Sc3Si4Bi3 (P2/m) | r²SCAN+rVV10 | formation energy -0.47 eV per atom
Zn2NiPtS4 (P4_2nm) | r²SCAN+rVV10 | formation energy -0.66 eV per atom
CrFe3As3 (Cm) | r²SCAN+rVV10 | formation energy -0.13 eV per atom
Ru2O5 (C2221) | r²SCAN+rVV10 | formation energy -1.09 eV per atom